First-principles data

Formula & Symmetry & Functional & Bulk modulus B_0 [GPa] \\
\hline
In₃SnO₆ & R3, #146 & r²SCAN & 161 \\
Al2Si8C9O & Cm & r2SCAN+rVV10 & 214 \\